Computed values

wurtzite indium nitride (P63mc, no. 186), phosphorus-for-nitrogen substitution (P_{N}), Δμ_P = -1.29 eV, Δμ_N = -0.2 eV, relative to the elemental phases
functional: r2SCAN with HSE06 band edges
remark: an unsure finite-size correction; not checked against measurements
defect formation energy at the valence band maximum (q = +2): 2.05 eV
defect formation energy at the valence band maximum (q = 0): 1.69 eV
energy of defect formation with the Fermi level at the gap centre: 1.69 eV

one K atom on a free-standing octahedral (1T) SnS2 monolayer missing one S atom from the upper face and a nearest S atom from the lower face, adatom at its binding site
functional: r2SCAN+rVV10
net atomic charge of K from Bader analysis: 0.89 e
Hirshfeld-partitioned spin magnetization on K: 0.01 μ_B
total magnetisation: 1 μ_B
nearest-neighbor K–S distance: 3.15 angstrom